{"formula": "wurtzite aluminium nitride", "case": "defect pair of a Si atom occupying an Al lattice site and a Zr atom occupying an Al lattice site, charge +1, spin 1/2, about C1 symmetry, nucleus: Al with 4 N at 1.86 to 1.89 Å, 3.14 Å from the atom with the most spin", "xc": "hybrid DFT (HSE06)", "remark": "the isotropic part lacks core polarization", "smallest-magnitude principal component of A(²⁷Al) [MHz]": 13.7, "aluminum-27 A-tensor principal value ranked second by magnitude [MHz]": 13.9, "largest-magnitude principal value of the ²⁷Al hyperfine tensor [MHz]": 18.4}
{"formula": "CH4 adsorbed on bare amorphous Al2O3", "case": "coverage 0.90 per nm², intact", "xc": "r²SCAN+rVV10", "remark": "one small patch, and a learned potential made the glass", "deformation energy of the surface [eV]": 0.05, "adsorbate contribution to the deformation energy [eV]": 0.02, "ΔE_int of the deformed adsorbate and slab [eV]": -0.35, "adsorption energy contribution from nonlocal vdW correlation [eV]": -0.10, "ΔZPE_ads [eV]": 0.04, "highest-frequency harmonic mode of the adsorbate [cm⁻¹]": 3160}
{"formula": "clean tungsten (110) surface", "case": "ordered monolayer of the carboxylic acid C7H5F9O2 (R-COOH → RCOO* + ½ H2, R = 1H,1H,2H,2H-perfluorohexyl), packing density 2.83 molecules/nm², 1 per supercell", "xc": "rev-vdW-DF2", "remark": "a carboxylate has bent over, and binds through its carbon too", "gauche defect count of the molecular tails [per cell]": 0, "mean number of adsorbate–substrate bonds [per molecule]": 6, "average length of the bonds between the molecule's oxygen and surface tungsten [Å]": 2.18, "average length of the bonds between the molecule's carbon and surface tungsten [Å]": 2.48}
{"formula": "Sr-doped, O-deficient Pca2_1 Hf0.5Zr0.5O2 with Sr on 3.12% of cation sites and O vacancies on 1.56% (charge-compensating) plus 1.56% (uncompensated) of the O sites", "case": "zero stress, single Zr16Hf15SrO62 SQS, homogeneous polarization switching via the tetragonal phase", "xc": "r²SCAN+rVV10", "remark": "this method missed its lab check; real films switch at far lower fields", "ideal coercive field from the steepest point of the switching energy profile, forward [MV/cm]": 10.0, "ideal coercive field from the steepest point of the switching energy profile, backward [MV/cm]": 7.7}
{"formula": "initially bare Pd(111), after adsorbing 7.6 F per nm²", "case": "removal of one surface atom as Pd(g), 0.79 nm² cell", "xc": "RPBE//r²SCAN+rVV10", "remark": "not checked against measurements; a rebuilt layer, which a real surface needn't reach; an upper bound; its electronic state is in doubt; r2SCAN+rVV10's magnetism here may be an artefact", "E_rem, lowest value among the sites found, any ligands sourced from the surface [eV]": 3.16}
{"formula": "tetragonal strontium titanium trioxide", "case": "Hg atom occupying a Ti lattice site, charge state -2", "xc": "DFT (r2SCAN)", "remark": "such values missed their lab check", "initial-state EB(defective) − EB(pristine) for O 1s, averaged over 6 atoms 2.2 Å from the defect center [eV]": -0.06}
{"formula": "diamond (carbon)", "case": "interstitial F, charge -1, defect conc. 1E20 cm-3, w/o free-carrier scattering", "xc": "PBEsol (partly with r²SCAN force constants) + T-matrix and Boltzmann transport", "remark": "the same calculation in r2SCAN missed its lab check on dopants that give free carriers; may not be converged in the phonon mesh; from a small supercell, whose images affect the defect strongly; rough, as an atom is too loosely held to be harmonic", "κph at 300 K for a 20 nm phonon-boundary scattering length [W m⁻¹ K⁻¹]": 66.2, "κph at 300 K for a 100 nm phonon-boundary scattering length [W m⁻¹ K⁻¹]": 198, "κph at 300 K for a 1000 nm phonon-boundary scattering length [W m⁻¹ K⁻¹]": 495}
{"formula": "HfSiO4", "sg": "I41/amd", "case": "Ti on Hf's site, charge +1, spin 1/2, about C1 symmetry", "xc": "hybrid DFT (HSE06)", "total spin population on the Hf atoms [electrons]": -0.01, "total spin population on the O atoms [electrons]": 1.03, "total spin population on the Si atoms [electrons]": -0.01, "total spin population on the Ti atoms [electrons]": -0.01}
{"formula": "amorphous Ga-Zn oxide (Ga:Zn = 5:1)", "case": "O atom (bonded to 3 Ga; 3.12 Å from the defect) at an O vacancy holding one H (charge -1; as H on metal; the missing O was bonded to 2 Ga and 1 Zn; nearest metals Ga at 1.4 Å, Ga at 1.8 Å, Zn at 2.8 Å, Ga at 3.2 Å and Ga at 3.3 Å)", "xc": "DFT (r2SCAN)", "remark": "such values missed their lab check; a learned potential made the glass; metals trap two of the electrons", "¹⁷O quadrupolar coupling constant C_Q [MHz]": 6.40, "EFG tensor asymmetry": 0.46}
{"formula": "aqueous-phase scission of the Si-O linkage by H2F3⁻ in the Si(CH3)(OH)2-OSi(OH)3 cluster representing an organosilicate low-κ dielectric", "case": "3 extra explicit H2O, [etchant] = 1 M, associative pathway", "xc": "ωB97M-V/SMD//B3LYP-D4", "remark": "this method missed its lab check", "electronic part (gas phase) of the Gibbs activation barrier at 25 °C [kJ mol⁻¹]": 94.2, "continuum solvation component of the Gibbs free energy barrier at 25 °C [kJ mol⁻¹]": -32.1, "vibrational zero-point term in the activation Gibbs energy at T = 25 °C [kJ mol⁻¹]": -2.5, "finite-temperature enthalpy correction to the Gibbs free energy barrier (without ZPVE) at 25 °C [kJ mol⁻¹]": -1.7, "entropic contribution (−TΔS‡) to the Gibbs free energy of activation at 25 °C [kJ mol⁻¹]": 3.5}
{"formula": "polar orthorhombic HfO2 (space group Pca2_1) with 6.25% of the cations replaced by Y and 6.25% by Nb", "case": "uniform switching through the tetragonal structure, (001) film, ε_biax = -2%, one quasirandom Hf28Y2Nb2O64 cell", "xc": "HSE06 on r²SCAN+rVV10 geometries", "remark": "not checked against measurements", "energy barrier for polarization reversal [meV per formula unit]": 61.5}
{"formula": "the reactant complex of the gas-phase abstraction Mo((CH3)3CN)2(N(CH3)2)2 + H → Mo((CH3)3CN)2(CH3NCH2)(N(CH3)2) + H2", "case": "doublet", "xc": "ωB97M-V//ωB97X-D3(BJ)", "remark": "not checked against measurements", "enthalpy relative to the separated reactants at 298 K [kJ mol⁻¹]": 1.6}
{"formula": "one H atom on free-standing monolayer h-BN with a four-atom hole (one N and its three neighbours)", "xc": "r²SCAN+rVV10", "remark": "r2SCAN+rVV10 missed the one such barrier measured; the atom falls into the opening, which then holds it; a hop in from further out wasn't calculated; leaving the opening costs more", "barrier height for translocation through the sheet starting from where it lands [eV]": 0.00}
{"formula": "hydroxylated hexagonal-phase La2O3 (0001) (OH coverage = 10.0 nm⁻²)", "case": "reaction O-H* + O-La(OH)2* → (O)2La(OH)* + H2O (condensation; following O-H* + LaCp3 → O-La(C5H5)2* + CpH and then O-La(C5H5)2* + H2O → O-La(C5H5)(OH)* + CpH and then O-La(C5H5)(OH)* + H2O → O-La(OH)2* + CpH; the grafted La is bonded to one O and two OH of the surface), surface supercell of 1.20 nm²", "xc": "ωB97M-V//r²SCAN+rVV10", "remark": "not checked against measurements", "energy change of reaction, final state = separated products [eV]": 1.76, "reaction energy to the separated products at the best site found [eV]": 1.48, "reaction energy, final state = products on the surface before desorption [eV]": 0.75, "desorption energy of the volatile product [eV]": 1.01}
{"formula": "gaseous COI2", "case": "name: diiodooxocarbon", "xc": "binary-encounter-Bethe (BEB) theory on G0W0 levels//ωB97X-D3(BJ)", "remark": "not checked against measurements", "electron-impact ionisation rate coefficient for Maxwellian electrons at kT = 2 eV [m³/s]": 5.7e-16, "electron-impact ionisation rate coefficient for Maxwellian electrons at kT = 3 eV [m³/s]": 4.3e-15, "electron-impact ionisation rate coefficient for Maxwellian electrons at kT = 5 eV [m³/s]": 2.5e-14, "electron-impact ionisation rate coefficient for Maxwellian electrons at kT = 10 eV [m³/s]": 1.1e-13}
{"formula": "SiO2 on a Si(001) substrate", "case": "Si dangling bond (backed by three Si, a centre of the Pb family) near the interface, 0.9 Å into the Si from interface 1, total charge -1, reaction: Si-H + H in a bond of the channel → bare Si + H2", "xc": "DFT (r2SCAN)", "remark": "one path at one site in one model; the bonds that change differ from those named; the same calculation in HSE06 missed its lab check", "barrier height for the reverse reaction [eV]": 0.52}
{"formula": "amorphous In-Ga oxide (In:Ga = 1:2)", "case": "O atom (bonded to 2 In and 1 Ga at 1.83 to 2.10 Å), defect-free, quenched sample 8", "xc": "HSE06 on r²SCAN geometries", "remark": "such values missed their lab check; a learned potential made the glass", "¹⁷O quadrupolar coupling constant C_Q [MHz]": 6.12}
{"formula": "amorphous Ga-Zn-O with Ga:Zn = 1:5", "case": "O atom (neighbours Ga at 1.83 Å (which has 4 O), Zn at 1.92 Å (4 O), Zn at 2.03 Å (4 O), Zn at 2.14 Å (3 O); 2.46 Å from the defect) at an O vacancy (charge 0; the missing O was bonded to 1 Ga and 2 Zn; nearest metals Zn at 1.6 Å, Zn at 1.6 Å, Ga at 2.4 Å, Zn at 2.7 Å and Zn at 2.8 Å)", "xc": "r²SCAN with a full core hole", "remark": "such values missed their lab check; a learned potential made the glass", "E_onset(with defect) − E_onset(without defect) for the same atom's O K-edge absorption [eV]": -0.31, "O K-edge absorption centroid shift relative to the same atom without the defect [eV]": -0.16}
{"formula": "the reaction CH4* → CH3* + H* on Co/Si-terminated CoSi(100) precovered with 6.8 CH3 per nm²", "case": "1.17 nm² cell", "xc": "harmonic transition-state theory on r²SCAN+rVV10//rev-vdW-DF2", "remark": "the same calculation in rev-vdW-DF2 missed its lab check on clean surfaces' barriers; the slab's lower magnetic state isn't used", "log10(k1/s⁻¹), forward step, T = 200 °C": 0.2, "log10(k1/s⁻¹), forward step, T = 300 °C": 1.9, "log10(k1/s⁻¹), forward step, T = 400 °C": 3.1, "log10 γ (reaction probability per gas-phase collision with the surface, no blocking by the layer, 300 °C)": -9.7}
{"formula": "InGaZnO4 in the amorphous phase", "case": "In atom (bonded to 6 O; 3.23 Å from the defect) at an O vacancy with one H 4.1 Å away (charge -1; as H on metal; the missing O was bonded to 2 Ga and 1 Zn; the metals nearest to the vacant site are In at 2.0 Å, In at 2.1 Å, In at 2.4 Å, Ga at 2.8 Å and Ga at 3.5 Å)", "xc": "DFT (r2SCAN)", "remark": "not checked against measurements; a learned potential made the glass; it may ionize in a larger cell; metals trap two of the electrons, and in HSE06 such forms are almost never as stable as charge +1; without the cell's charged background, about 0.2 eV higher per unit of positive charge; with the core hole its sign may differ", "In 1s XPS binding energy shift (initial-state approximation) referenced to the mean of all In sites in the defect-free film [eV]": -0.41, "initial-state ΔBE(In 1s) vs. the same atom without the defect [eV]": -0.20}
{"formula": "hydrogen-terminated silicon (110) with one Si-H bond per top-layer atom", "case": "etch step (*Si)(*SiH)SiI2 + HI(g) → (*Si)SiI3 + *SiH2 (HI breaking the Si-Si chain bond; once the site has reacted with 1 HI), in-plane cell area of 1.25 nm²", "xc": "r²SCAN+rVV10", "remark": "other bonds change too", "zero-point energy correction to the reaction energy relative to the separated reactants [eV]": 0.09}
{"formula": "GaEt3 adsorbed on amorphous HfO2 with 6.7 F per nm²", "case": "non-dissociative adsorption, θ = 0.84 nm⁻²", "xc": "r²SCAN+rVV10", "remark": "not checked against measurements; one small patch, and a learned potential made the glass; the surface is metastable, as it has a lower form", "adsorption energy (negative if bound) [eV]": -1.48}
{"formula": "amorphous In-Ga oxide (In:Ga = 1:5)", "case": "In atom (neighbours O at 2.10, 2.15, 2.18, 2.18, 2.21 and 2.42 Å; nearest metal Ga at 2.98 Å; 3.75 Å from the defect) at an O vacancy holding one H (charge 0; as H on metal; the missing O was bonded to 3 Ga; nearest metals Ga at 2.1 Å, Ga at 2.3 Å, Ga at 2.5 Å, Ga at 3.2 Å and In at 3.4 Å)", "xc": "HSE06 on r²SCAN geometries", "remark": "not checked against measurements; a learned potential made the glass; this method's Ga and In couplings were 30 to 70% too small in two measured radicals; the isotropic part lacks core polarization; this form is never the stable one in HSE06", "isotropic part of the ¹¹⁵In hyperfine tensor [MHz]": 63.9, "¹¹⁵In A-tensor principal value (smallest by absolute value) [MHz]": 63.0, "¹¹⁵In hyperfine coupling tensor principal component (intermediate in magnitude) [MHz]": 63.4, "principal hyperfine parameter Aii of ¹¹⁵In (largest in magnitude) [MHz]": 65.4}
{"formula": "Si2H6* dissociation to 2 SiH3* on the Si termination of Mo3Si(110), precovered with 5.9 I per nm²", "case": "A = 1.35 nm²", "xc": "r²SCAN+rVV10//rev-vdW-DF2", "remark": "the same calculation in rev-vdW-DF2 missed its lab check on clean surfaces' barriers; it may split as it lands; the layer rearranges into a higher form than its reference, and a lower one may exist", "reaction barrier measured from the adsorbed reactant [eV]": 1.96}